{"formula": "CaLa3Pt2", "sg": "Pmc21", "xc": "r²SCAN", "remark": "without LO-TO splitting", "highest zone-center phonon frequency [cm⁻¹]": 178}
{"formula": "InGaAl2O6", "sg": "C2/c, monoclinic", "xc": "GGA-PBEsol", "remark": "without LO-TO splitting", "highest zone-center phonon frequency [cm⁻¹]": 863}
{"formula": "Cs2AgCuO4", "sg": "Amm2, orthorhombic", "xc": "SevenNet-0 (machine-learned potential)", "remark": "without LO-TO splitting", "highest zone-center phonon frequency [cm⁻¹]": 612}
{"formula": "NiCuAl2", "sg": "Fm-3m", "xc": "GGA-PBEsol", "remark": "without LO-TO splitting", "highest zone-center phonon frequency [cm⁻¹]": 318}
{"formula": "ZrBi", "sg": "P4/nmm, tetragonal", "xc": "SG4", "remark": "without LO-TO splitting", "highest zone-center phonon frequency [cm⁻¹]": 187}
{"formula": "Ni2Al5", "sg": "C2/c, monoclinic", "xc": "PET-OMat-S (machine-learned potential)", "remark": "without LO-TO splitting", "highest zone-center phonon frequency [cm⁻¹]": 415}
{"formula": "HgSnBi2", "sg": "R-3m", "xc": "GGA-PBEsol", "remark": "without LO-TO splitting", "highest zone-center phonon frequency [cm⁻¹]": 108}
{"formula": "Ra2PbTeO6", "sg": "Fm-3m, cubic", "xc": "PET-MAD-S 1.6 (machine-learned potential)", "remark": "without LO-TO splitting", "highest zone-center phonon frequency [cm⁻¹]": 646}
{"formula": "Cd2Zn2S3Te", "sg": "R3m, rhombohedral", "xc": "PET-OMat-S (machine-learned potential)", "remark": "without LO-TO splitting", "highest zone-center phonon frequency [cm⁻¹]": 314}
{"formula": "Nb4CrN5", "sg": "I4/m, tetragonal", "xc": "MACE-MPA-0 (machine-learned potential)", "remark": "without LO-TO splitting", "highest zone-center phonon frequency [cm⁻¹]": 479}
{"formula": "ordered In0.875Ga0.125Se", "sg": "R3m, rhombohedral", "xc": "PET-MAD-S 1.6+D3(BJ) (machine-learned potential)", "remark": "without LO-TO splitting", "highest zone-center phonon frequency [cm⁻¹]": 256}
{"formula": "Co5Pt6Cu", "sg": "Cmmm, orthorhombic", "xc": "PET-OMat-S (machine-learned potential)", "remark": "without LO-TO splitting", "highest zone-center phonon frequency [cm⁻¹]": 240}